DFT results

Formula & Space group & Functional & B0 [GPa] \\
\hline
Li5Mn3As4 & P-43m, cubic & r²SCAN & 49 \\